First-principles data

| compound | symmetry | case | functional | remark | result |
|---|---|---|---|---|---|
| hexagonal ScRuSi | - | - | r2SCAN meta-GGA | - | net magnetic moment μ 0.00 μ_B/atom |
| 1T-vanadium(IV) selenide | P-3m1, no. 164 | - | r2SCAN+rVV10 | the magnetic order is undecided | maximum atomic magnetic moment μ_max 1.23 μ_B; saturation magnetic polarisation Js 0.20 T; unsigned degree of spin polarisation at EF 83 %; ferromagnetic stabilization energy relative to the lowest competing magnetic order 3 meV per magnetic atom |
| Ir4BeGa3 | P4/mmm, no. 123 | - | r2SCAN meta-GGA | - | net magnetic moment μ 0.00 μ_B/atom |
| Cu2Hg3S4 | P21/c | - | HSE06 hybrid DFT | - | calculated minimum vertical gap between the valence and conduction bands 1.43 eV; calculated electronic band gap Eg with SOC included 1.40 eV |
| ScAl3N4 | Amm2 | - | HSE06 hybrid DFT | - | B (HSE06) 190 GPa; G_HSE06 88 GPa; HSE06 Young's modulus 229 GPa |
| CaSnTeO6 | P312 | (11-22) surface | r2SCAN meta-GGA | - | surface energy γ 1.15 J/m² |
| Ba2CeMnO5 | Cmc21, no. 36 | - | r2SCAN+U (on a learned potential's structures, which DFT didn't relax again where its forces were small, with any size correction from that potential's own relaxations) | here with no correction for the supercell's size | O vacancy migration barrier along the lowest-energy path 1.12 eV |
| dizirconium silicide (321) | I4/mcm, no. 140 | - | DFT (PBEsol) | - | surface energy γ 2.31 J/m² |
| CuHg2InSe4 | Cm, no. 8 | - | HSE06+D3 | - | mean atomic volume 25.8 Å3/atom |
| tetragonal lead(II) tellurite | - | - | HSE06 hybrid DFT | - | calculated minimum vertical gap between the valence and conduction bands 4.13 eV; calculated electronic band gap Eg with SOC included 3.62 eV |
| PbMg16Cd7Te8Se16 (12-1) | Pm, no. 6 | - | r2SCAN meta-GGA | - | surface energy γ 0.37 J/m² |
| Sr23MgSn4O32 | Cmmm, no. 65 | - | r2SCANh | - | heat of formation -2.76 eV per atom |
| CdAl2GeN4 | I-42m, no. 121 | - | r2SCAN meta-GGA | - | bulk modulus B0 189 GPa |
| Rb6Si2O7 | P21/c, no. 14 | - | HSE06 hybrid DFT | - | calculated minimum vertical gap between the valence and conduction bands 4.84 eV |
| K4Nb2O7 (20-1) | C2/m, no. 12 | - | r2SCAN meta-GGA | - | surface energy γ 0.26 J/m² |
| La3Rh4Ge4 | Immm, no. 71 | neutral vacant lanthanum site | r2SCAN meta-GGA | - | ΔM_tot per vacancy 0.00 μ_B |